First-principles data

Calculations on MoTaSn₂O₆ (Fm-3m, no. 225) with r²SCAN+U yield a V/N of 13.3 A^3/atom.
With r²SCAN, we obtain for BaCa3Sc2Ta2O12 (Pn-3) a V/N of 12.7 A^3/atom.